DFT results

Crystal  Case  Method  Remark  Result
one S atom on free-standing monolayer 1H-MoS2 with O in place of one S of the upper face  where it lands from above  r2SCAN+rVV10  within the noise  harmonic wavenumber of the guest with the sheet held still (3rd highest mode) 99 cm-1
one N atom on free-standing graphene with a six-atom hole (one ring) whose 6 rim atoms each carry one H  where it lands  r2SCAN+rVV10  -  harmonic wavenumber of the guest with the sheet held still (highest mode) 975 cm-1; harmonic wavenumber of the guest with the sheet held still (2nd highest mode) 718 cm-1; harmonic wavenumber of the guest with the sheet held still (3rd highest mode) 360 cm-1
one Br atom on free-standing monolayer 1H-WSe2 with two Se vacancies, one in each face and as close as they can be  at the transition state for passing through  r2SCAN+rVV10  bonds of the sheet break open; new bonds form within the sheet; an electronic state is unsure  harmonic wavenumber of the guest with the sheet held still (highest mode) 283 cm-1; harmonic wavenumber of the guest with the sheet held still (2nd highest mode) 210 cm-1
one Br atom on free-standing monolayer 1H-MoS2 with two S vacancies, one in each face and as close as they can be  where it lands  r2SCAN+rVV10  -  harmonic wavenumber of the guest with the sheet held still (highest mode) 179 cm-1; harmonic wavenumber of the guest with the sheet held still (2nd highest mode) 177 cm-1; harmonic wavenumber of the guest with the sheet held still (3rd highest mode) 174 cm-1
one F atom on free-standing monolayer h-BN, Stone–Wales defected  the relaxed defect's two sides differ, and one is called the upper, where it lands from above  r2SCAN+rVV10  the atom heals the defect  harmonic wavenumber of the guest with the sheet held still (highest mode) 687 cm-1; harmonic wavenumber of the guest with the sheet held still (2nd highest mode) 268 cm-1; harmonic wavenumber of the guest with the sheet held still (3rd highest mode) 175 cm-1